Calculated properties

compound  space group  theory  calculated smallest direct gap [eV]
orthorhombic AlGaSb₂  Pmn2₁  evGW0@r²SCAN  1.188